Simulation summary

Q: What does r2SCAN give for Pm(OH)3 (space group P6_3/m)?
A: The energy spacing of the two uppermost valence bands is 0.61 eV.